Task: estimate the HISS result for a film with its surfaces parallel to the (10-10) planes of MnNi<sub>5</sub> (~7 Å slab cut parallel to the {11-20} planes of the hexagonal parent structure).
Answer: magnetic moment 1.35 μB/atom

Task: estimate the PBEsol result for the neutral tellurium self-interstitial in HgZn<sub>5</sub>Se<sub>3</sub>Te<sub>3</sub> (P3m1, no. 156) (36-atom host supercell, chemical potentials taken from the elemental phases).
Answer: formation energy 2.17 eV

Task: estimate the EV93 result for a two-dimensional (2D) nanosheet of AsSeCl (C2/m, no. 12) (N = 2 layers).
Answer: electron effective mass 0.57 m_e

In experiments on bulk Ga0.2In0.8P (alloy, F-43m), the band gap is 1.54 eV (single crystal, 300 K, direct, absorption).
Task: estimate the HSE06 result for the (100) surface of In4GaP5 (I-4m2) (8.2 Å film).
Answer: calculated band gap 1.93 eV

Q: What does r2SCAN give for a (11-20) slab of KMgSbCl<sub>6</sub> (P312, no. 149) (13.4 Å slab)?
A: The surface energy is 0.17 J/m2.

Task: estimate the PBEsol result for lead incorporated on the magnesium sublattice in MgZnGaAl<sub>2</sub> (I4mm, no. 107) (on 1 of 5 sublattice sites).
Answer: density of states within about 0.4 eV of the Fermi level 0.261 states/eV per atom

Task: estimate the PET-MAD-S 1.6 (machine-learned potential) result for ordered WTe<sub>0.75</sub>S<sub>1.25</sub> (Pm, no. 6) (remark: doubtful: it includes the strain energy of another functional's geometry).
Answer: formation energy -0.56 eV/atom

Q: What does r2SCAN give for iron incorporated on the nickel sublattice in TiCoNi<sub>2</sub> (P4/mmm, no. 123) (on 1 of 16 sublattice sites)?
A: The substitution energy is 0.52 eV.

Q: What does SevenNet-0 (machine-learned potential) give for P substituting for O in Sr2GaTaO6 (Fm-3m) (1 in 18) (remark: doubtful: the cell's symmetry or starting geometry may have kept it from a lower structure)?
A: The substitution energy is 6.48 eV.

Q: What does B1WC give for ScGaAl<sub>4</sub>N<sub>6</sub> (P3m1, no. 156)?
A: The calculated widest gap near the Fermi level is 3.935 eV and the calculated gap between filled and empty levels is 3.935 eV.

Q: What does r2SCAN give for a (110) slab of CuSnBiTe<sub>3</sub> (P2<sub>1</sub>/m, no. 11) (7.7 Å slab)?
A: The electron affinity is 3.97 eV.

Task: estimate the PBEsol result for a (11-20) slab of Co<sub>3</sub>Cu<sub>4</sub> (R3m, no. 160) (5.0 Å slab).
Answer: work function 4.53 eV

Q: What does r2SCAN give for TaW<sub>2</sub>Mo (F-43m, no. 216)?
A: The lattice constant a is 6.380 Å, the density is 16.48 g/cm³, the mean distance to the nearest neighbour is 2.763 Å and the shortest distance between two atoms is 2.763 Å.

Task: estimate the r2SCAN result for sulfur incorporated on the carbon sublattice (site 2 of 3) in Zr<sub>4</sub>Ta<sub>2</sub>C<sub>5</sub> (C2/m, no. 12) (on 1 of 15 sublattice sites).
Answer: substitution energy -0.10 eV

Task: estimate the WC result for the (100) surface of LiSrBi (Pnma) (12.1 Å film) (remark: doubtful: the cells may differ in a second way, such as a distortion that only some of them made, so their differences needn't come from the stated change).
Answer: calculated smallest direct gap 0.482 eV

Task: estimate the HSE06 result for a film with its surfaces parallel to the (001) planes of Ir<sub>2</sub>Rh (thickness ≈ 11 Å).
Answer: density of states within about 0.2 eV of the Fermi level 0.875 states/eV per atom

Task: estimate the r²SCAN+SOC result for Ag<sub>3</sub>Al<sub>5</sub> (P-4m2, no. 115).
Answer: density of states within about 0.4 eV of the Fermi level 0.351 states/eV per atom

Q: What does HSE06 give for the (010) surface of ScTiGe4 (Amm2) (5.6 Å film)?
A: The calculated band gap is 0.00 eV.

Task: estimate the HSE06 result for bismuth incorporated on the selenium sublattice (site 4 of 4) in ordered PtS<sub>0.25</sub>SeTe<sub>0.75</sub> (P1, no. 1) (on 1 of 8 sublattice sites) (remark: doubtful: it includes the strain energy of another functional's geometry).
Answer: substitution energy 0.22 eV

Q: What does HSE06 give for the (11-20) surface of Pt2NiSi4 (R-3m) (7.5 Å film)?
A: The work function is 4.99 eV.

Task: estimate the PBEsol result for a (101) slab of MoIr<sub>5</sub>Al<sub>4</sub> (P4/mmm, no. 123) (8.6 Å slab).
Answer: work function 4.21 eV

Q: What does N12 give for a (110) slab of CoV (Pm-3m, no. 221) (6.1 Å slab)?
A: The magnetic moment is 0.34 μB/atom.

Q: What does r2SCAN give for a neutral Ge vacancy in SrCu3Ge2 (P63/mmc) (36-atom cell)?
A: The mean outward shift of the defect site's first shell of neighbours is -0.094 Å and the largest shift of a host atom is 0.734 Å.

Q: What does optB88-vdW give for MgZrAg (P4/nmm) (remark: doubtful: it includes the strain energy of another functional's geometry)?
A: The formation energy is -0.16 eV/atom.

Q: What does PBEsol give for LiLuS<sub>2</sub> (I4<sub>1</sub>/amd, no. 141)?
A: The calculated smallest direct gap is 1.716 eV.

Q: What does PET-MAD-S 1.6+D3(BJ) (machine-learned potential) give for K<sub>2</sub>Cd<sub>3</sub>SnP<sub>4</sub> (Cm, no. 8) (remark: without LO-TO splitting)?
A: The highest zone-center phonon is 314 cm-1.

Q: What does r2SCAN give for a two-dimensional (2D) nanosheet of MoTlOI<sub>4</sub> (C2, no. 5) (N = 3 layers) (remark: not the ground state)?
A: The magnetic moment is 0.14 μB/atom.

Task: estimate the SevenNet-l3i5 (machine-learned potential) result for BaPtGa (P4/nmm, no. 129).
Answer: lowest optical phonon at the zone centre (negative if imaginary) 49.26 cm⁻¹

Q: What does PET-OMat-S (machine-learned potential) give for a (100) slab of Co<sub>2</sub>Ge<sub>3</sub>O<sub>8</sub> (C2/m, no. 12) (14.3 Å slab)?
A: The surface energy is 0.47 J/m2.

Q: What does SevenNet-l3i5 (machine-learned potential) give for Y8ZnAl2 (C2/m) (remark: doubtful: it relaxed to a cell whose proportions differ from the given one's by over 8%)?
A: The formation energy is -0.22 eV/atom.

Q: What does r²SCAN+rVV10+SOC give for a neutral Bi vacancy in Ba4BiTeO (P21/m) (28-atom cell, from the pure elements)?
A: The formation energy is 3.83 eV.

Q: What does r2SCAN give for a (110) slab of SrSn<sub>4</sub> (Cmcm, no. 63) (4.6 Å slab)?
A: The work function is 3.51 eV.